DFT results

KCoPO4·H2O in Pc; r²SCAN+U and HSE06 (remark: signs depend on the cell's orientation); d11: -4.0 pC/N; d12: 0.8 pC/N; d13: -1.6 pC/N; d15: -7.4 pC/N; d24: -3.6 pC/N; d26: 5.3 pC/N
In2AlN3 in Cmc21; DFT-r2SCAN (remark: signs depend on the cell's orientation); d15: 5.9 pC/N; d24: 5.5 pC/N; d31: 3.2 pC/N; d32: 3.4 pC/N; d33: -7.4 pC/N
NbP2Se6 in P1; r²SCAN+rVV10 and HSE06 (remark: signs depend on the cell's orientation); d31: 0.3 pC/N; d32: 0.1 pC/N; d33: -0.2 pC/N; d34: 1.1 pC/N; d35: -0.5 pC/N; d36: -2.7 pC/N
K2SnO2 in P212121; DFT-r2SCAN (remark: signs depend on the cell's orientation); d14: 5.0 pC/N; d25: 7.9 pC/N; d36: 2.9 pC/N
ZnInAlTe3Se in P1; r²SCAN+rVV10 and r²SCAN (remark: signs depend on the cell's orientation); d21: 0.8 pC/N; d22: -1.4 pC/N; d23: 0.4 pC/N; d24: 0.6 pC/N; d25: -4.2 pC/N; d26: -0.3 pC/N
calcium sulfate (CaSO4) in P6222; DFT-r2SCAN (remark: signs depend on the cell's orientation); d14: -0.9 pC/N
MgMnSe2 in P-4m2; r²SCAN+rVV10 and HSE06 (remark: signs depend on the cell's orientation); d15: -8.8 pC/N; d31: -3.5 pC/N
SnV3O8 in P1; PBEsol+U (remark: signs depend on the cell's orientation); d11: -0.4 pC/N; d12: 2.1 pC/N; d13: 3.4 pC/N; d14: -1.2 pC/N; d15: -9.7 pC/N; d16: 2.6 pC/N
CoFeAlO4 in P4122; r²SCAN+U and HSE06 (remark: signs depend on the cell's orientation); d14: 0.1 pC/N
tolovkite (IrSbS) in P213; DFT-r2SCAN (remark: signs depend on the cell's orientation); d14: -0.5 pC/N
CdZnO2 in Cmc21; DFT-r2SCAN (remark: signs depend on the cell's orientation); d15: 20.2 pC/N; d24: -19.6 pC/N; d31: 4.9 pC/N; d32: -10.1 pC/N; d33: 4.1 pC/N
CIPS (CIPS) in Cc; r²SCAN+rVV10 and r²SCAN (remark: signs depend on the cell's orientation); d31: -0.5 pC/N; d32: -0.8 pC/N; d33: 9.3 pC/N; d35: 7.2 pC/N
Ti2V2O7 in P1; r²SCAN+U and HSE06 (remark: signs depend on the cell's orientation); d31: 0.0 pC/N; d32: 2.2 pC/N; d33: 2.1 pC/N; d34: 4.1 pC/N; d35: -3.8 pC/N; d36: -5.1 pC/N
Sm3CuSiS7 in P63; DFT-r2SCAN (remark: signs depend on the cell's orientation); d14: -1.9 pC/N; d15: -6.4 pC/N; d31: -7.0 pC/N; d33: 15.2 pC/N
NbPtGa in F-43m; DFT-r2SCAN (remark: signs depend on the cell's orientation); d14: 1.9 pC/N
GeSiON2 in Cm; DFT-r2SCAN (remark: signs depend on the cell's orientation); d11: -0.7 pC/N; d12: 0.8 pC/N; d13: -0.3 pC/N; d15: -1.1 pC/N; d24: -4.3 pC/N; d26: 2.3 pC/N
Zn4P6N12S in I-43m; DFT-r2SCAN (remark: signs depend on the cell's orientation); d14: 1.1 pC/N
Al2CTe in I-42d; DFT-r2SCAN (remark: signs depend on the cell's orientation); d14: 1.6 pC/N; d36: 4.4 pC/N
orthorhombic barium germanate; DFT-r2SCAN (remark: signs depend on the cell's orientation); d14: -1.3 pC/N; d25: -0.2 pC/N; d36: -4.1 pC/N
lithium hexafluorosilicate (Li2SiF6) in P321; DFT-r2SCAN (remark: signs depend on the cell's orientation); d11: 1.1 pC/N; d14: 3.5 pC/N
CaMgNiH4 in P213; DFT-r2SCAN (remark: signs depend on the cell's orientation); d14: -16.1 pC/N
germanium dioxide (GeO2) in Pna21; DFT-r2SCAN (remark: signs depend on the cell's orientation); d15: -9.0 pC/N; d24: -5.1 pC/N; d31: 5.2 pC/N; d32: -8.2 pC/N; d33: 8.7 pC/N
AgInTeSe in I212121; r²SCAN+rVV10 and r²SCAN (remark: signs depend on the cell's orientation); d14: 10.6 pC/N; d25: 11.8 pC/N; d36: 5.5 pC/N
ZrAsO4 in Cm; DFT-r2SCAN (remark: signs depend on the cell's orientation); d11: -1.0 pC/N; d12: 0.9 pC/N; d13: 1.2 pC/N; d15: -5.7 pC/N; d24: 0.3 pC/N; d26: 0.6 pC/N
BaAl2GeS6 in P1; DFT-r2SCAN (remark: signs depend on the cell's orientation); d21: -2.9 pC/N; d22: 3.5 pC/N; d23: 0.5 pC/N; d24: -0.9 pC/N; d25: 16.1 pC/N; d26: 2.4 pC/N
BiGeF7 in P21; DFT-r2SCAN (remark: signs depend on the cell's orientation); d14: -1.3 pC/N; d16: -5.0 pC/N; d21: -1.2 pC/N; d22: -5.9 pC/N; d23: 0.3 pC/N; d25: -4.1 pC/N
lithium tetraborate (Li2B4O7) in I41cd; DFT-r2SCAN (remark: signs depend on the cell's orientation); d15: -6.4 pC/N; d31: 2.0 pC/N; d33: -20.4 pC/N [experiment: piezoelectric coefficient d15 = 8.07 pC/N (single crystal), piezoelectric coefficient d31 = -2.63 pC/N (single crystal, 298 K), piezoelectric coefficient d33 = 19.5 pC/N (single crystal, 298 K)]
Sn2Se3S in Pm; r²SCAN+rVV10 and r²SCAN (remark: signs depend on the cell's orientation); d11: -1.0 pC/N; d12: 0.1 pC/N; d13: 0.1 pC/N; d15: 0.4 pC/N; d24: -1.9 pC/N; d26: -2.0 pC/N
Na2CdGe2S6 in Cc; DFT-r2SCAN (remark: signs depend on the cell's orientation); d31: 5.9 pC/N; d32: -5.3 pC/N; d33: 0.6 pC/N; d35: 27.1 pC/N
Sn4SeS3 in Pm; r²SCAN+rVV10 and r²SCAN (remark: signs depend on the cell's orientation); d31: -6.5 pC/N; d32: 0.7 pC/N; d33: 8.5 pC/N; d35: 2.0 pC/N
Ag2SiS3 in Cmc21; DFT-r2SCAN (remark: signs depend on the cell's orientation); d15: -14.1 pC/N; d24: -21.3 pC/N; d31: -4.7 pC/N; d32: -0.2 pC/N; d33: 2.5 pC/N
RbSr(CO3)F in P-6m2; DFT-r2SCAN (remark: signs depend on the cell's orientation); d22: -1.0 pC/N